Computed values

* wurtzite AlN in P63mc, point defect Pt_Al, μ_tot(q = -1) = 2 μB, μ_tot(q = -2) = 1 μB: HSE06 hybrid DFT (remark: from an extrapolated curve; such barriers missed their lab check, and real ones can be far lower) classical electron capture barrier at charge -1 from the configuration coordinate diagram 1.27 eV
* C2 Si1 Ti3 in P63/mmc, vacancy-mediated Ca diffusion, occupying the Si lattice site, associated with a missing Si atom: r2SCAN meta-GGA (remark: this method missed its lab check) activation energy of diffusion at a fixed vacancy concentration 0.97 eV
* O diffusion toward the bulk at the Rh(111) surface, most weakly bound O adatom at a coverage of 14.2 atoms/nm² (8 per cell), the rest remaining adsorbed, from its most stable surface site to its most stable subsurface site within 2.15 Å of the surface: r²SCAN+rVV10 + harmonic transition-state theory on rescaled rev-vdW-DF2 geometries and vibrations (remark: not checked against measurements; the slab may have a lower magnetic state; the saddle leads to a state with a displaced host atom) decimal logarithm of the rate constant k in reciprocal seconds at 200 °C -15.7, decimal logarithm of the rate constant k in reciprocal seconds at 300 °C -10.6, decimal logarithm of the rate constant k in reciprocal seconds at 400 °C -7.1
* gaseous YCl3(thf), name: trichloro(tetrahydrofuran)yttrium: ωB97M-V without VV10//ωB97X-D3(BJ) (remark: not checked against measurements) static electronic polarizability (αxx + αyy + αzz)/3 19.2 Å3